{"compound": "Cu2HgSnSeS3", "space_group": "Cm, no. 8", "system": "holes", "method": "r2SCAN + spin-orbit coupling", "remark": "The undoped crystal's own electrons and holes change the coefficient by 10 μV/K or more up to 10¹⁹ per cm³ at 300 K, up to 10²⁰ at 600 K and up to 10²⁰ at 900 K, and the second set's often at heavier doping and lower temperature too. Those values, of which some even have their sign reversed, hang on the gap, and on giving electrons and holes the same relaxation time. r2SCAN usually makes a gap too narrow. HSE06 gives these bands a gap of 0.62 eV", "highest power factor over relaxation time (300 K) [×10¹⁰ W/(m K² s)]": 14, "highest power factor over relaxation time (600 K) [×10¹⁰ W/(m K² s)]": 40, "highest power factor over relaxation time (900 K) [×10¹⁰ W/(m K² s)]": 64}
{"compound": "platinum pyrophosphate (PtP2O7)", "space_group": "P21/c, no. 14", "system": "electrons", "method": "r2SCAN + spin-orbit coupling", "highest power factor over relaxation time (with a coefficient of at least 100 microvolt per K, 300 K) [×10¹⁰ W/(m K² s)]": 8.7}
{"compound": "Ag2CdO4", "space_group": "I41/a, no. 88", "system": "holes", "method": "r2SCAN + spin-orbit coupling", "remark": "The undoped crystal's own electrons and holes change the coefficient by 10 μV/K or more up to 10¹⁹ per cm³ at 900 K, and the second set's often at heavier doping and lower temperature too. Those values, of which some even have their sign reversed, hang on the gap, and on giving electrons and holes the same relaxation time. r2SCAN usually makes a gap too narrow. HSE06 gives these bands a gap of 2.15 eV; The holes are so heavy that they may hop rather than move in bands, which the calculation assumes", "highest power factor over relaxation time (300 K) [×10¹⁰ W/(m K² s)]": 22, "highest power factor over relaxation time (600 K) [×10¹⁰ W/(m K² s)]": 26, "highest power factor over relaxation time (900 K) [×10¹⁰ W/(m K² s)]": 28}
{"compound": "Ba4SrO5", "space_group": "I4/m", "system": "electrons", "method": "r2SCAN + spin-orbit coupling", "highest power factor over relaxation time (300 K) [×10¹⁰ W/(m K² s)]": 11, "highest power factor over relaxation time (600 K) [×10¹⁰ W/(m K² s)]": 30, "highest power factor over relaxation time (900 K) [×10¹⁰ W/(m K² s)]": 51}
{"compound": "Ca3Cu2Zn2As4", "space_group": "P-3m1, no. 164", "system": "holes", "method": "r2SCAN + spin-orbit coupling", "remark": "The undoped crystal's own electrons and holes change the coefficient by 10 μV/K or more up to 10¹⁸ per cm³ at 300 K, up to 10¹⁹ at 600 K and up to 10²⁰ at 900 K, and the second set's often at heavier doping and lower temperature too. Those values hang on the gap, and on giving electrons and holes the same relaxation time. r2SCAN usually makes a gap too narrow. HSE06 gives these bands a gap of 0.61 eV", "highest power factor over relaxation time (300 K) [×10¹⁰ W/(m K² s)]": 5.2, "highest power factor over relaxation time (600 K) [×10¹⁰ W/(m K² s)]": 13, "highest power factor over relaxation time (900 K) [×10¹⁰ W/(m K² s)]": 18}
{"compound": "YRhGe2", "space_group": "Immm", "system": "electrons", "method": "r2SCAN + spin-orbit coupling", "remark": "The undoped crystal's own electrons and holes change the coefficient by 10 μV/K or more up to 10²¹ per cm³ at 300 K, up to 10²¹ at 600 K and up to 10²¹ at 900 K, and the second set's often at heavier doping and lower temperature too. Those values hang on the overlap, and on giving electrons and holes the same relaxation time", "highest power factor over relaxation time (300 K) [×10¹⁰ W/(m K² s)]": 0.32, "highest power factor over relaxation time (600 K) [×10¹⁰ W/(m K² s)]": 1.0, "highest power factor over relaxation time (900 K) [×10¹⁰ W/(m K² s)]": 1.7}
{"compound": "AsSe2", "space_group": "C2/m, no. 12", "system": "electrons", "method": "r2SCAN + spin-orbit coupling", "remark": "The undoped crystal's own electrons and holes change the coefficient by 10 μV/K or more up to 10¹⁹ per cm³ at 900 K, and the second set's often at heavier doping and lower temperature too. Those values hang on the gap, and on giving electrons and holes the same relaxation time. r2SCAN usually makes a gap too narrow. HSE06 gives these bands a gap of 1.08 eV", "highest power factor over relaxation time (300 K) [×10¹⁰ W/(m K² s)]": 5.9, "highest power factor over relaxation time (600 K) [×10¹⁰ W/(m K² s)]": 19, "highest power factor over relaxation time (900 K) [×10¹⁰ W/(m K² s)]": 36}
{"compound": "Ba3SeS2", "space_group": "Immm", "system": "electrons", "method": "r2SCAN + spin-orbit coupling", "highest power factor over relaxation time (300 K) [×10¹⁰ W/(m K² s)]": 11, "highest power factor over relaxation time (600 K) [×10¹⁰ W/(m K² s)]": 28, "highest power factor over relaxation time (900 K) [×10¹⁰ W/(m K² s)]": 50}
{"compound": "beta-Ca3Al2N4", "system": "holes", "method": "r2SCAN + spin-orbit coupling", "highest power factor over relaxation time (300 K) [×10¹⁰ W/(m K² s)]": 9.0, "highest power factor over relaxation time (600 K) [×10¹⁰ W/(m K² s)]": 20, "highest power factor over relaxation time (900 K) [×10¹⁰ W/(m K² s)]": 30}
{"compound": "Ba2Bi2O7", "space_group": "Imma, no. 74", "system": "electrons", "method": "r2SCAN + spin-orbit coupling", "remark": "The undoped crystal's own electrons and holes change the coefficient by 10 μV/K or more up to 10¹⁸ per cm³ at 600 K and up to 10¹⁹ at 900 K, and the second set's often at heavier doping and lower temperature too. Those values hang on the gap, and on giving electrons and holes the same relaxation time. r2SCAN usually makes a gap too narrow. HSE06 gives these bands a gap of 1.47 eV", "highest power factor over relaxation time (300 K) [×10¹⁰ W/(m K² s)]": 2.4, "highest power factor over relaxation time (600 K) [×10¹⁰ W/(m K² s)]": 6.5, "highest power factor over relaxation time (900 K) [×10¹⁰ W/(m K² s)]": 12}
{"compound": "Be2(BO3)F", "space_group": "R-3c, no. 167", "system": "holes", "method": "HSE06 + spin-orbit coupling", "highest power factor over relaxation time (300 K) [×10¹⁰ W/(m K² s)]": 13, "highest power factor over relaxation time (600 K) [×10¹⁰ W/(m K² s)]": 32, "highest power factor over relaxation time (900 K) [×10¹⁰ W/(m K² s)]": 45}
{"compound": "Mg3WN3", "space_group": "Cmcm", "system": "electrons", "method": "r2SCAN + spin-orbit coupling", "remark": "The undoped crystal's own electrons and holes change the coefficient by 10 μV/K or more up to 10²⁰ per cm³ at 300 K, up to 10²⁰ at 600 K and up to 10²¹ at 900 K, and the second set's often at heavier doping and lower temperature too. Those values, of which some even have their sign reversed, hang on the overlap, and on giving electrons and holes the same relaxation time. r2SCAN can close a real gap", "highest power factor over relaxation time (300 K) [×10¹⁰ W/(m K² s)]": 0.78, "highest power factor over relaxation time (600 K) [×10¹⁰ W/(m K² s)]": 0.82, "highest power factor over relaxation time (900 K) [×10¹⁰ W/(m K² s)]": 0.58}